Simulation summary

[r²SCANh] Ti₂₂Ta₂O₄₉ in Pmm2: calculated electronic band gap = 2.29 eV
[DFT-HSE06] LuAlSeS₂ in R3m: calculated electronic band gap = 3.03 eV
[DFT-r2SCAN] Ta₃Co₂OsN in Fd3̄m, no spin: calculated electronic band gap = 0.00 eV
[DFT-HSE06] Li₂ZnGaAlS₅ in C2: calculated electronic band gap = 4.15 eV
[DFT-HSE06] Ac₆NiI₁₀ in P1̄: calculated electronic band gap = 0.42 eV
[DFT-HSE06] Mo₄S₃₅ in P1̄: calculated electronic band gap = 1.50 eV
[DFT-r2SCAN] CsSb₂O₄(PO₄) in C2/m: calculated electronic band gap = 3.06 eV
[DFT-HSE06] Ba₄GeSiAs₈ in I4̄: calculated electronic band gap = 1.16 eV
[DFT-HSE06] Pb₂La₂O₇ in Fd3̄m: calculated electronic band gap = 2.20 eV
[G0W0 with spin-orbit coupling] Mg2BeAsCl3 in P-3m1: calculated electronic band gap = 2.50 eV
[DFT-HSE06] monoclinic MnSb₂S₄: calculated electronic band gap = 1.82 eV; vs experiment: MnSb2S4 (phase not stated): band gap = 1.0 eV (600 to 750 K, thermal gap, electrical conductivity)
[r²SCAN+rVV10] Mg₂GeSiN₄ in Pc: calculated electronic band gap = 4.06 eV
[DFT-r2SCAN] K₂SnF₄ in Cc: calculated electronic band gap = 4.66 eV
[DFT-PBEsol] LiSr2(SO4)2(OH) in P1: calculated electronic band gap = 4.83 eV
[DFT-r2SCAN] Zr₇N₈ in Cmcm: calculated electronic band gap = 0.00 eV
[DFT-HSE06] Sr₂Ca₂Cu(PO₄)₃ in I4̄: calculated electronic band gap = 4.36 eV
[DD-r²SCANH with spin-orbit coupling] ZrSn2S6 in P-31m: calculated electronic band gap = 1.63 eV
[DFT-PBEsol] Sr₃InGa₃O₆(AsO₄)₂ in P321: calculated electronic band gap = 2.46 eV
[DFT-HSE06] Ti₂O₃S in P4/nmm: calculated electronic band gap = 1.74 eV
[DFT-r2SCAN] MoO₃ in I23: calculated electronic band gap = 1.88 eV; vs experiment: MoO3 (Pnma): optical gap = 3.05 eV (direct edge, optical spectra)
[r²SCANh] Sr₃Be₅ZnAs₆ in P31m: calculated electronic band gap = 1.31 eV
[DFT-r2SCAN] K₄W₄O₁₃ in Cmcm: calculated electronic band gap = 0.00 eV
[r²SCANh] Te16SeO47 in C2: calculated electronic band gap = 0.76 eV
[DFT-HSE06] BaSrMg4N4 in P-3m1: calculated electronic band gap = 1.96 eV
[r²SCANh] Ti3Si5O16 in P1: calculated electronic band gap = 4.82 eV
[DFT-HSE06] Cs2In2SiP4 in Ibam: calculated electronic band gap = 2.24 eV
[DFT-HSE06] Mg₂CdS₃ in P3m1: calculated electronic band gap = 2.75 eV
[DFT-HSE06] Sn₇Ge₃O₂₀ in Cmmm: calculated electronic band gap = 2.99 eV
[DFT-HSE06] InGeO₂N in C2/m: calculated electronic band gap = 1.52 eV
[DFT-HSE06] Ca₃N₄ in P1̄: calculated electronic band gap = 1.06 eV
[DFT-HSE06] NaGdCd₁₀O₈S₄ in P1: calculated electronic band gap = 1.43 eV
[DFT-HSE06] ScAl2Te4 in P63mc: calculated electronic band gap = 0.00 eV